When the gas-phase proton-transfer reaction WO(OH)Cl₃ + H₂O → WO(OH)₂Cl₂ + HCl is calculated with ωB97X-D3(BJ), the activation entropy at 298 K and 1 bar (from separated reactants, singlet path) is -162.8 J/(mol K) and the zero-point contribution to the activation enthalpy (from separated reactants, singlet path) is -0.9 kJ/mol. When the metal atom (of those within 4 Å) whose 1s level changes most at an O vacancy (charge +2) in amorphous Ga-Zn-O with Ga:Zn = 1:2 is calculated with HSE06 on r2SCAN geometries (remark: such values missed their lab check; a learned potential made the glass; most sites include a lasting rearrangement of the glass), the size of the quadrupole coupling C_Q of ⁶⁷Zn (mean over 25 sites where that is Zn) is 41.1 MHz, the size of the quadrupole coupling C_Q of ⁶⁷Zn (lowest of 25 sites where that is Zn) is 8.3 MHz, the size of the quadrupole coupling C_Q of ⁶⁷Zn (highest of 25 sites where that is Zn) is 59.1 MHz, the scatter (1σ) of the size of the quadrupole coupling C_Q of ⁶⁷Zn (over 25 sites where that is Zn) is 15.3 MHz, the size of the quadrupole coupling C_Q of ⁶⁷Zn (mean over the 14 sites where it's bonded to 3 O) is 51.9 MHz and the size of the quadrupole coupling C_Q of ⁶⁷Zn (mean over the 11 sites where it's bonded to 4 O) is 27.3 MHz. We ran harmonic transition-state theory on optB88-vdW//rev-vdW-DF2 on the reaction Ti(cyclo[CCHCHCHCH])(CH3)2(Cp)* → Ti(CH3)2(Cp)* + cyclo[CCHCHCHCH]* on Si/Ti-terminated Ti5Si3(0001) (remark: the same calculation in rev-vdW-DF2 missed its lab check on barriers; the program warned about an electronic state; an adsorbate's ring lies on the surface, and has nearly left its metal) and found that its log10 of the forward rate constant in s⁻¹ (200 °C) is 0.2, its log10 of the forward rate constant in s⁻¹ (300 °C) is 2.5 and its log10 of the forward rate constant in s⁻¹ (400 °C) is 4.1. When S on O's site next to a vacancy of O in monoclinic HfO2 [P21/c] (on the O site with 3 Hf neighbours at a mean 2.08 Å and the O site with 3 Hf neighbours at a mean 2.08 Å, net spin 1 μB at charge +3 and 0 μB at charge +2, in a metastable form at charge +3) is calculated with r²SCAN (remark: it has rearranged away from the named sites; one charge is never the lowest (negative U); such barriers missed their lab check, and real ones can be far lower), the classical capture barrier from the configuration-coordinate curves (electron capture at charge +3) is 2.21 eV. When the reaction Ru(acac)3* → Ru(acac)2* + acac* on Al-terminated RuAl(100) precovered with 1.9 CH3CH(CH2)CH3 per nm² (1.61 nm² cell, acac: acetylacetonate) is calculated with harmonic transition-state theory on r2SCAN+rVV10//rev-vdW-DF2 (remark: the same calculation in rev-vdW-DF2 missed its lab check on clean surfaces' barriers; a lower path may have been missed; no saddle, and the path may rise further; may be too fast, as any rise to the separated fragments isn't counted), the log10 of the forward rate constant in s⁻¹ (200 °C) is 6.2, the log10 of the forward rate constant in s⁻¹ (300 °C) is 7.4 and the log10 of the forward rate constant in s⁻¹ (400 °C) is 8.4. When an O atom (bonded to 2 Al at 1.77 to 1.79 Å and 1 In at 2.01 Å; bonded to the added In; 0.7 Å into the amorphous Al2O3 from the interface) at In on Al's site (charge 0; 1.4 Å into the amorphous Al2O3 from the interface) in a stack of a-Al₂O₃-coated a-InGaZnO₄ is calculated with r2SCAN ΔSCF on HSE06 geometries (remark: atoms' shifts narrowly missed their lab check; one small model of the interface; includes a wider rearrangement of the stack; atoms move off their sites), the core-level O 1s binding-energy shift (relative to the mean line inside the amorphous Al2O3 without the defect) is 0.04 eV. We ran rev-vdW-DF2 on the band of the bend of OH bonded to Hf (one mode per cell) at the reacting site after the step O-Hf(OMe)3* + H2O → O-Hf(OH)(OMe)2* + MeOH (earlier: Hf(OMe)4 monomer binds at O-H and loses OMe as MeOH) on α-cristobalite SiO2(101) with 4.9 single silanols per nm² (1.6 nm² cell) (remark: such values missed their lab check in r2SCAN+rVV10; the product may have lower forms; less sure, as it couples to atoms that were held) and found that its harmonic wavenumber is 727 cm-1. We ran HSE06 ΔSCF on an O atom (bonded to 2 Si at 1.61 to 1.62 Å with an angle of 156°; 4.1 Å from the defect's centre; 0.3 Å into the amorphous SiO2 from the interface) at a Si vacancy with added 3 H (charge +1; 3.3 Å into the Si from the interface) in a stack of SiO2 on Si(001) (model 3) (remark: atoms' shifts narrowly missed their lab check; one small model of the interface) and found that its core-level O 1s binding-energy shift (relative to the same atom without the defect) is 0.25 eV.